First-principles data

Task: estimate the r²SCAN-L result for Mg-site Cd (CdMg) (site 1 of 3) in Mg3Zr2Ga3 in Pmmm (1 in every 12 substituted) (remark: doubtful: it includes the strain energy of another functional's geometry).
Answer: substitutional energy 0.0 eV

Task: estimate the r²SCAN+D3(BJ) result for Ag-site Y (YAg) in tetragonal silver gallium disulfide (1 in every 16 substituted) (remark: doubtful).
Answer: substitutional energy -0.5 eV